Calculated properties

We ran HSE06 on a vacancy of O next to a vacancy of O in α-Al2O3 in R-3c (charge +1, spin 1/2, about Ci symmetry, nucleus: Al with 4 O at 1.85 to 1.97 Å, 3.27 Å from the atom with the most spin, mean of 2 alike) (remark: the isotropic part lacks core polarization) and found that its isotropic ²⁷Al hyperfine coupling a is -94.2 MHz and its axial ²⁷Al hyperfine coupling b (A∥ = a + 2b) is 10.7 MHz.

We ran r2SCAN on HSE06 geometries on the point defect N_Al in wurtzite aluminum nitride in P6_3mc, hexagonal (charge +3, spin 1/2, about Cs symmetry, nucleus: Al with 4 N at 1.88 to 1.90 Å, 4.6 Å from the atom with the most spin, mean of 2 alike) (remark: the isotropic part lacks core polarization) and found that its isotropic ²⁷Al hyperfine coupling a is 6.29 MHz and its axial ²⁷Al hyperfine coupling b (A∥ = a + 2b) is 1.35 MHz.